A 2D sheet of Sn3PtS8 was studied in DFT (PBE), where its calculated band gap equals 1.58 eV.
Within DFT (r2SCAN), MnZn3 (space group Pm-3m) (remark: not the ground state) is found to have a magnetic moment of 0.82 μB per atom.
Mo3ReS8 (space group P-6m2) was studied in r2SCAN+rVV10 (remark: doubtful: it includes the strain energy of another functional's geometry), where its formation energy equals -0.88 eV per atom.
Within DFT (PBE), Co3Ag (space group Pmmm) ((001) plane strained biaxially by -1.5%) is found to have a magnetic moment of 1.24 μB per atom.
Sn2HfTiO6 (space group I4mm) was studied in DFT (PBEsol), where its volume equals 13.2 Å³ per atom.
Within DFT (PBE), a 2D sheet of NbSnS4 is found to have a formation energy of -0.64 eV per atom.
Within SevenNet-l3i5 (machine-learned potential), ScGa3O6 (space group R3) is found to have a volume of 10.5 Å³ per atom.
Within DFT (PBEsol), CuAlAs2P2 (space group C2) is found to have a lattice constant a of 10.20 Å, a lattice constant b of 4.165 Å, a lattice constant c of 6.972 Å, a density of 4.501 g/cm³, a mean distance to the nearest neighbour of 2.330 Å and a β of the conventional cell of 131.2 °.
Within DFT (PBE), KMgSb (space group P4/nmm) ((110) plane strained biaxially by -3%) is found to have an energy relative to the unstrained cell of 9.496 meV/atom and a mean in-plane stress, positive in tension of -1.671 GPa.
Within PBE+U, Mg6CuMnO8 (space group P4/mmm) is found to have a magnetic moment of 0.27 μB per atom.
Nb2MoN3 (space group P-6m2) (uniaxial strain ∥ [1-100]: +3%) was studied in DFT (r2SCAN), where its mean transverse strain equals -0.726 %.
ordered Ta0.5Nb0.5P (space group P-6) was studied in DFT (PBE), where its density of states within about 0.4 eV of the Fermi level equals 0.405 states/eV per atom.
Within DFT (PBEsol), MgCd2ZnSe4 (space group Amm2) (uniaxial strain ∥ [100]: -3.6%) (remark: without LO-TO splitting) is found to have a highest zone-center phonon of 295 cm⁻¹.
Ga3Al3N4Sb2 (space group P3m1) was studied in rev-vdW-DF2, where its volume equals 15.7 Å³ per atom.
TiSiO4 (space group Cmmm) (+1.5% biaxial strain in the (001) plane) was studied in HSEsol, where its calculated smallest direct gap equals 2.586 eV.
Within PBE+D3(BJ), ordered InP0.8As0.2 (space group Imm2) is found to have a volume of 26.4 Å³ per atom.
La2PbHfO6 (space group R-3) (at 4 GPa) was studied in MACE-MPA-0 (machine-learned potential), where its volume equals 16.0 Å³ per atom.
Within DFT (PBEsol), PZT 50/50 (Pb2ZrTiO6) (space group R3m) is found to have an energy relative to the I4mm structure of -0.94 meV/atom.
Na2MnCoAs2 (space group P-4m2) (-0.8% biaxial strain in the (110) plane) was studied in DFT (PBEsol) (remark: doubtful), where its strain normal to the (110) plane equals 0.309 %.
KLaTi2O6 (space group Amm2) was studied in DFT-LDA, where its hole mass (harmonic mean over directions) equals 1.277 m_e.
Within EAM (force field), PdAuAg6 (space group P4/mmm) is found to have a volume of 16.6 Å³ per atom.
Within WC, W3MoGe3Si5 (space group P4mm) (-1.2% biaxial strain in the (001) plane) is found to have a calculated band gap of 0.00 eV.
InGaAl2N4 (space group P-42m) (-1% uniaxial strain along [100]) was studied in DFT (PBE), where its lattice constant c equals 4.610 Å, its density equals 5.050 g/cm³, its mean distance to the nearest neighbour equals 1.958 Å, its shortest distance from Ga to its first shell of neighbours equals 1.992 Å, its longest distance from Ga to its first shell of neighbours equals 1.992 Å and its mean transverse strain equals 0.361 %.
hexagonal tungsten carbide was studied in DFT (r2SCAN), where its density of states within about 0.2 eV of the Fermi level equals 0.130 states/eV per atom, its Drude plasma energy (mean over directions) equals 3.063 eV, its Drude plasma energy (in the basal plane) equals 3.067 eV, its Drude plasma energy (along c) equals 3.057 eV, its resistivity times mean free path, ρλ (mean over directions) equals 29.06 10⁻¹⁶ Ω m² and its resistivity times mean free path, ρλ (in the basal plane) equals 27.71 10⁻¹⁶ Ω m².